Calculated properties

Ca₂Ag₃AuGe₂S₈ (P2) | SCAN+rVV10 (remark: doubtful: it includes the strain energy of another functional's geometry) | formation energy referenced to the I222 phases of CaAg₂GeS₄ and CaAu₂GeS₄ 4.645 meV per atom
CaAgAuGeS₄ (C2) | DFT (r2SCAN) (remark: doubtful: the cell and its end members may not have kept one structure) | formation energy referenced to the I222 phases of CaAg₂GeS₄ and CaAu₂GeS₄ 5.658 meV per atom